DFT results

InBiSb2Te6 (R3m), at a pressure of 0.5 GPa by PBE+D3(BJ) => volume 31.3 Å³/atom
NiNa2F6 (Fm-3m) by PBEsol => shear modulus (Hill average) 17.23 GPa, Young's modulus (Hill average) 44.42 GPa, elastic constant C11 54.70 GPa, elastic constant C12 25.33 GPa, elastic constant C44 19.16 GPa
chalcopyrite GaAgTe2 by r2SCAN => lowest optical phonon at the zone centre (negative if imaginary) 32.71 cm⁻¹
hexagonal WSi2 (P6222) by PBEsol => shear modulus (Hill average) 158.1 GPa, Young's modulus (Hill average) 387.4 GPa, elastic constant C11 453.5 GPa, elastic constant C12 86.56 GPa, elastic constant C13 148.6 GPa, elastic constant C33 440.6 GPa; vs expt.: WSi2 (I4/mmm): shear modulus = 204 GPa, Young's modulus = 467.9 GPa
ReSSe (P-1) by PBE+D3(BJ) => hole mass (harmonic mean over directions) 0.994 m_e
V2FeAuO7 (C2) by PBE => volume 13.3 Å³/atom
WMoTe4 (C2/m), +0.8% uniaxial strain along [001] by rev-vdW-DF2 => computed band gap 0.75 eV
InAlPBi (R3m), -1.5% biaxial strain in the (0001) plane by LDA => computed band gap 0.00 eV
LiCSe2 (P21/c) by PBEsol => hole mass (harmonic mean over directions) 0.823 m_e
InB3N4 (P-6m2) by PBE+D3(BJ) => formation energy 0.85 eV/atom
BaTiTe2H2 (Pmm2), +1.5% biaxial strain in the (100) plane by HSE03 => computed smallest direct gap 0.409 eV
Mo3ReS8 (Imm2) by rev-vdW-DF2 => formation energy -0.90 eV/atom